LDA run on tungsten(VI) sulfide in #129 (remark: doubtful: it includes the strain energy of another functional's geometry) finished: E_f = -0.13 eV/atom
HSE06+D3(BJ) run on Mo2Re2S5Se3 in #6 finished: E_f = -0.66 eV/atom
r²SCAN run on MgZnSe2 in #65 finished: E_f = -1.10 eV/atom
PET-OMAD-S (machine-learned potential) run on InAlBi2 in I-42d finished: E_f = 0.08 eV/atom